Simulation summary

InAl6P4As3 (R3m), S at the P position (S_{P}) (site 3 of 4), substituted fraction x = 1/12; DFT-HSE06; calculated largest E_g near the Fermi energy: 1.748 eV; calculated energy of the lowest unoccupied state relative to the highest occupied state: 0.000 eV